LaBiInS4Cl [Cm]; MACE-MPA-0+D3(BJ) (machine-learned potential); E_f: -1.31 eV atom⁻¹
Al7NP6 [I-4m2]; LDA (remark: doubtful: it includes the strain energy of another functional's geometry); E_f: -0.65 eV atom⁻¹
YInCO [R-3m]; SOGGA; E_f: -1.15 eV atom⁻¹
rhombohedral BaSrF₂ [R-3m, rhombohedral]; r2SCAN; E_f: -3.10 eV atom⁻¹
monoclinic SrZrSi₂O₇ [C2, monoclinic]; SevenNet-l3i5 (machine-learned potential); E_f: -3.04 eV atom⁻¹
tetragonal Cu₂ZnGeTe₄ [I-42m, tetragonal]; rSCAN (remark: doubtful: it includes the strain energy of another functional's geometry); E_f: -0.23 eV atom⁻¹
rhombohedral VMo₂N₃ [R32, rhombohedral]; PET-MAD-S 1.6 (machine-learned potential); E_f: -0.78 eV atom⁻¹
trigonal Hf₂SnSSe₅ [P3m1, trigonal]; PBEsol (remark: doubtful: it includes the strain energy of another functional's geometry); E_f: -1.04 eV atom⁻¹
Mn2RuSi [Pmmm]; optB86b-vdW (remark: doubtful: it includes the strain energy of another functional's geometry); E_f: -0.30 eV atom⁻¹
IrNi2MgB [P4/mmm]; HSE06; E_f: -0.39 eV atom⁻¹
rhombohedral B₂PBi [R3m, rhombohedral]; LDA; E_f: 0.40 eV atom⁻¹
rhombohedral ThOHI [R-3m, rhombohedral]; r2SCAN+D3(BJ); E_f: -2.40 eV atom⁻¹
rhombohedral Cs₂Rb₂BeP₂ [R-3m, rhombohedral]; r2SCAN; E_f: -0.50 eV atom⁻¹
monoclinic KLiMg₃O₄ [Cm, monoclinic]; BEEF-vdW; E_f: -2.37 eV atom⁻¹
SrMgLaIn [P4mm]; PET-MAD-S 1.6 (machine-learned potential); E_f: -0.35 eV atom⁻¹
rhombohedral YTiN₂ [R-3m, rhombohedral]; r2SCAN-L; E_f: -1.80 eV atom⁻¹
YAuSn [P63mc]; r2SCAN; E_f: -0.93 eV atom⁻¹
trigonal HfPt₂Se₅Te [P3m1, trigonal]; r2SCAN+D3(BJ); E_f: -0.79 eV atom⁻¹
monoclinic Hf₅Zr₃S₄ [Cm, monoclinic]; optB88-vdW (remark: doubtful: it includes the strain energy of another functional's geometry); E_f: -1.15 eV atom⁻¹
tetragonal Lu₂ZrInO [P4/mmm, tetragonal]; r2SCAN; E_f: -1.38 eV atom⁻¹
orthorhombic SrPtO₃ [Imma, orthorhombic]; MACE-MPA-0 (machine-learned potential); E_f: -1.59 eV atom⁻¹
cubic TiIrHgAl [F-43m, cubic]; PBEsol; E_f: -0.37 eV atom⁻¹
cubic Zr₃Ga [Pm-3n, cubic]; PET-OMAD-S (machine-learned potential); E_f: -0.33 eV atom⁻¹
γ′-tetracobalt nitride; vdW-DF-cx; E_f: -0.05 eV atom⁻¹